Calculated properties

[PBEsol] tetragonal Ag3 Co3 Fe2 (space group #99): ρ = 9.689 g/cm³, average nearest-neighbour interatomic distance = 2.498 Å, lattice constant a = 3.818 Å, c = 7.197 Å, Ag-site bond length averaged over the 12 nearest neighbours = 2.749 Å
[LDA] TaMo2N3 (space group P-6m2): ρ = 11.56 g/cm³, average nearest-neighbour interatomic distance = 2.162 Å, lattice constant a = 2.859 Å, c = 8.418 Å, Mo-site bond length averaged over the 6 nearest neighbours = 2.163 Å